DFT results

| crystal | case | method | remark | result |
|---|---|---|---|---|
| splitting of Mo(CO)2* into co-products Mo(CO)* and CO* on the (110) face of molybdenum | - | r2SCAN+rVV10//rev-vdW-DF2 | the same calculation in rev-vdW-DF2 missed its lab check; an earlier saddle may be higher; the saddle is mainly another motion than the bond's breaking; the top lies below the separated reactants or products | activation energy from the adsorbed reactant 0.42 eV |
| reaction Me-amd* → CH3NC(CH3)NCH2* + H* on Ru(10-11) | Me-amd: N,N'-dimethylacetamidinate | RPBE//rev-vdW-DF2 | - | activation energy from the adsorbed reactant 0.79 eV |
| elementary step cyclo[CCHCH2CHCHCHCH2CH]* → cyclo[CCCH2CHCHCHCH2CH]* + H* on the Rh(111) surface | - | RPBE//rev-vdW-DF2 | - | activation energy from the adsorbed reactant 0.50 eV |
| elementary step CHCHCHCHC* → CCHCHCHC* + H* on Si-terminated MoSi2(10-11) (hexagonal phase) | - | r2SCAN+rVV10//rev-vdW-DF2 | the same calculation in rev-vdW-DF2 missed its lab check | activation energy from the adsorbed reactant 1.93 eV |
| reaction Mo(HN(CH3)2)(N(CH3)2)2N* → Mo(N(CH3)2)2N* + HN(CH3)2* on Mo/N-terminated β-Mo2N(001) | - | optB88-vdW//rev-vdW-DF2 | the same calculation in rev-vdW-DF2 missed its lab check; only an estimate, as no saddle converged | activation energy from the adsorbed reactant 1.36 eV |
| reaction Ir(EtCp)* → Ir(cyclo[C(CHCH3)CHCHCHCH])* + H* on Ir(211) | - | RPBE//rev-vdW-DF2 | - | activation energy from the adsorbed reactant 0.63 eV |
| reaction HfBr* → Hf* + Br* on Si-terminated HfSi(210) (axes b < c < a) | - | rev-vdW-DF2 | this method missed its lab check | activation energy from the adsorbed reactant 0.98 eV |
| Al(Me-amd)I* → Al(Me-amd)* + I* on the Al/Rh-terminated RhAl(110) surface | Me-amd: N,N'-dimethylacetamidinate | r2SCAN+rVV10//rev-vdW-DF2 | the same calculation in rev-vdW-DF2 missed its lab check; a pose with a barely broken bond is lower | activation energy from the adsorbed reactant 0.00 eV |
| reaction H2* → 2 H* on Ni-terminated δ-Ni2Si(100) (axes b < a < c) | - | RPBE//rev-vdW-DF2 | - | activation energy from the adsorbed reactant 0.48 eV; transition-state energy relative to the gas-phase reactant 0.10 eV |
| surface reaction Ti(CH3)(NH3)Cl3_ads → Ti(CH3)(NH2)Cl3_ads + H_ads on TiN(100), N/Ti termination | - | RPBE//rev-vdW-DF2 | - | activation energy from the adsorbed reactant 1.46 eV |
| surface reaction SiH2CH2CHCH2_ads → SiHCH2CHCH2_ads + H_ads on CoSi(100), Co/Si termination | - | rev-vdW-DF2 | this method missed its lab check; the top lies below the separated reactants or products | activation energy from the adsorbed reactant 0.20 eV |
| reaction Ti(CH3)2Cp2* → Ti(CH2)(CH3)Cp2* + H* on Si-terminated C54-TiSi2(111) | - | r2SCAN+rVV10//rev-vdW-DF2 | the same calculation in rev-vdW-DF2 missed its lab check | activation energy from the adsorbed reactant 0.47 eV; transition-state energy relative to the gas-phase reactant -0.23 eV |
| surface reaction AlClI2_ads → AlClI_ads + I_ads on CoAl(110), Al/Co termination | - | optB88-vdW//rev-vdW-DF2 | the same calculation in rev-vdW-DF2 missed its lab check; an adsorbate has partly split | activation energy from the adsorbed reactant 0.10 eV |
| surface reaction CH2C(O)CHC(CH2)O(ads) → CH2CCHC(CH2)O(ads) + O(ads) on ScSi(010) with mixed Sc/Si termination (c < a < b) | - | r2SCAN+rVV10//rev-vdW-DF2 | the same calculation in rev-vdW-DF2 missed its lab check | activation energy from the adsorbed reactant 1.86 eV |
| H–I bond cleavage in adsorbed HI, leaving H* and I*, on tetragonal WSi2(112) with Si termination | - | r2SCAN+rVV10//rev-vdW-DF2 | the same calculation in rev-vdW-DF2 missed its lab check; the top lies below the separated reactants or products | activation energy from the adsorbed reactant -0.03 eV; transition-state energy relative to the gas-phase reactant -0.38 eV |
| reaction Ti(CH3CH(CH3)O)* → Ti* + CH3CH(CH3)O* on Al-terminated γ-TiAl(110) | - | rev-vdW-DF2 | this method missed its lab check | activation energy from the adsorbed reactant 1.06 eV |
| reaction Ta((CH3)3CNH)(NH3)* → Ta((CH3)3CNH2)(NH2)* on N-terminated ε-TaN(10-11) | - | rev-vdW-DF2 | this method missed its lab check | activation energy from the adsorbed reactant 1.04 eV |
| surface reaction CO2_ads → CO_ads + O_ads on single-crystal Ni(111) | - | optB88-vdW//rev-vdW-DF2 | the same calculation in rev-vdW-DF2 missed its lab check | activation energy from the adsorbed reactant 0.55 eV; transition-state energy relative to the gas-phase reactant 0.34 eV |
| CH3CHC* → CH2CHC* + H* on Si-terminated TiSi(210) (b < c < a) | - | rev-vdW-DF2 | this method missed its lab check | activation energy from the adsorbed reactant 0.47 eV |
| the reaction CH3C* → CH2C* + H* on W(110) | - | r2SCAN+rVV10//rev-vdW-DF2 | the same calculation in rev-vdW-DF2 missed its lab check | activation energy from the adsorbed reactant 0.59 eV |
| reaction Co(cyclo[C(CHCH3)CHCHCHCH])(EtCp)* → Co(EtCp)* + cyclo[C(CHCH3)CHCHCHCH]* on Si-terminated CoSi2(111) | - | r2SCAN+rVV10//rev-vdW-DF2 | the same calculation in rev-vdW-DF2 missed its lab check; the saddle is mainly another motion than the bond's breaking | activation energy from the adsorbed reactant 1.85 eV |
| the reaction CoH(PF3)* → CoH* + PF3* on Co(0001) | - | r2SCAN+rVV10//rev-vdW-DF2 | the same calculation in rev-vdW-DF2 missed its lab check; a ligand is bound by another atom than usual | activation energy from the adsorbed reactant 0.66 eV |
| θ-CuAl2(001), Al-terminated: cyclo[CCHCHCHCH]* → cyclo[CCCHCHCH]* + H* | - | RPBE//rev-vdW-DF2 | the surface itself rearranges | activation energy from the adsorbed reactant 1.26 eV |
| surface reaction NH2CH2CH2N_ads → NHCH2CH2N_ads + H_ads on NiAl(110), Al/Ni termination | - | rev-vdW-DF2 | this method missed its lab check | activation energy from the adsorbed reactant 1.07 eV |
| reaction Al(CH2CHCH2)(N(CH3)2)2* → Al(CH2CHCH2)(N(CH3)2)* + N(CH3)2* on Al/Ir-terminated IrAl(110) | - | r2SCAN+rVV10//rev-vdW-DF2 | the same calculation in rev-vdW-DF2 missed its lab check | activation energy from the adsorbed reactant 1.00 eV; transition-state energy relative to the gas-phase reactant -2.92 eV |
| elementary step CHOH* + * → CH* + OH* on Si-terminated TaSi2(10-12) | - | optB88-vdW//rev-vdW-DF2 | the same calculation in rev-vdW-DF2 missed its lab check; the surface itself rearranges | activation energy from the adsorbed reactant 0.45 eV |
| surface reaction CH3C(CH3)OH_ads → CH3C(CH3)O_ads + H_ads on single-crystal Cu(111) | - | rev-vdW-DF2 | this method missed its lab check | activation energy from the adsorbed reactant 0.40 eV |
| elementary step IrH(PF3)2* → Ir(PF3)2* + H* on the Si-terminated (011) surface of IrSi (axes b < a < c) | - | rev-vdW-DF2 | this method missed its lab check | activation energy from the adsorbed reactant 0.42 eV |
| the reaction SiClI3* → SiClI2* + I* on Si-terminated Mo3Si(110) | - | rev-vdW-DF2 | this method missed its lab check; the barrier may be too low, as DFT didn't follow the whole path | activation energy from the adsorbed reactant 0.18 eV; transition-state energy relative to the gas-phase reactant -2.26 eV |
| the reaction SiCl4* → SiCl3* + Cl* on Ru/Si-terminated CsCl-type RuSi(110) | - | optB88-vdW//rev-vdW-DF2 | the same calculation in rev-vdW-DF2 missed its lab check; DFT didn't follow the whole path | activation energy from the adsorbed reactant 0.72 eV; transition-state energy relative to the gas-phase reactant 0.21 eV |